[transition-state theory on r2SCAN+rVV10] clean W(110), reaction ZrCp(NMe2)3 → C11H22N3Zr* + H* (by C-H scission; ZrCp(NMe2)3 = (cyclopentadienyl)tris(dimethylamido)zirconium) at a full inhibitor layer of (dimethylamino)trimethylsilane (bound by SiMe3(NMe2) → SiC5H14N* + ½ H2; 2.0 per nm²), 1.48 nm² cell, gas at 10 Pa (remark: not checked against measurements; with estimated vibrations): kB T² d ln k/dT for the reaction from the adsorbed state at 250 °C = 1.29 eV, log10 A (s⁻¹), reaction from the adsorbed state, 250 °C = 8.0, log10 of the first-order rate constant for reaction of the adsorbed species, in s⁻¹, at 250 °C = -4.4, log10 of the fraction of impinging molecules that react at 250 °C = -17.1
[transition-state theory on optB88-vdW//r2SCAN+rVV10] clean Ru(0001), reaction [C4H10O3Si]H* + Hf(NMe2)4 → [C4H10O3Si]Hf(NMe2)3* + HNMe2 (Hf(NMe2)4 = tetrakis(dimethylamido)hafnium) at a full inhibitor layer of butyltrihydroxysilane (bound by Si(nBu)(OH)3 → SiC4H11O3* + ½ H2; 5.1 per nm²), less one molecule per cell,, 1.57 nm² cell, gas at 10 Pa (remark: not checked against measurements; the reference layer relaxed to a lower form; with estimated vibrations): kB T² d ln k/dT for the reaction from the adsorbed state at 250 °C = 0.63 eV, log10 of the first-order rate constant for reaction of the adsorbed species, in s⁻¹, at 250 °C = 2.5, log10 of the fraction of impinging molecules that react at 250 °C = -9.6